First-principles data

r²SCAN+rVV10 gives the (11-20) surface plane of Ta₂MoCrN₄ in P-6m2 (5.7 Å thin film) a net magnetic moment μ of 0.43 μB per atom.
optB88-vdW predicts that neutral carbon in an interstitial position (Cᵢ) in Ag₂Cu₃Al₂ in R3m (28-atom cell, chemical potentials of the pure elements) (remark: doubtful: it includes the strain energy of another functional's geometry) has a defect formation energy of 1.98 eV.